Calculated properties

Q: What does DFT (PBEsol) give for TiO2-II in Pbcn?
A: The calculated direct band gap is 2.654 eV.
When TiO2 (anatase, I41/amd) is measured, the smallest direct gap is 3.5 eV.

Task: estimate the HSE06@PBE result for HfSi₅N₈ in R3̄m, rhombohedral (constrained to the GeSi₅N₈ lattice).
Answer: calculated direct band gap 3.202 eV

Task: estimate the r²SCAN+D3(BJ) result for ordered In₀.₁₂₅Ga₀.₈₇₅Se in P3m1, trigonal ((0001) biaxial strain, ε = -4.5%).
Answer: calculated direct band gap 2.019 eV

Task: estimate the PBE0@PBE result for 3R-indium monoselenide (under uniaxial strain of +3% in the [0001] direction, other dimensions fixed).
Answer: calculated direct band gap 1.373 eV
When unstrained InSe (rhombohedral, R3m) is measured, the smallest direct gap is 1.35 eV.